First-principles data

| formula | space group | case | method | vacuum work function [eV] |
|---|---|---|---|---|
| TiTa₂Ru₄Al intermetallic | R3̄m | (112̄0)-oriented surface, t_film = 8.7 Å | HSE06 hybrid DFT | 4.6 |